Computed values

- Zn₇MgSe₈ (F-43m), hydrogen substitutional on selenium (HSe), ordered alloy, 16e, local environment 3Zn+1Mg, average bond 2.47 Å: r²SCAN shortest H–Zn separation, defect charge +1 1.69 angstrom, magnitude of the H displacement from its lattice site for defect charge +1 0.76 angstrom, shortest H–Zn separation, defect charge -1 1.59 angstrom, magnitude of the H displacement from its lattice site for defect charge -1 1.28 angstrom